Formula & Symmetry & Case & Method & Remark & Result \\
\hline
Ta-W-Ga compound TaW2Ga & Ama2, no. 40 & - & DFT (r2SCAN) & - & heat of formation -0.06 eV/atom \\
CdTiSi2O7 & C2, no. 5 & constrained to the CdZrSi2O7 lattice & DFT (PBEsol) & - & median photon energy hν for optical transitions 7.199 eV \\
C8H20Cu2I2N4S4 & P-1 & +1.5% biaxial strain in the (010) plane, other dimensions held & rVV10 & doubtful: the cell isn't fully relaxed & strain energy 0.517 meV atom⁻¹; mean biaxial stress (tension positive) 0.431 GPa \\
SrTaBr7 (strontium tantalum bromide) & P2_1/m, no. 11 & - & PET-MAD-S 1.6 (machine-learned potential) & without LO-TO splitting & highest optical phonon frequency at Γ 280 1/cm \\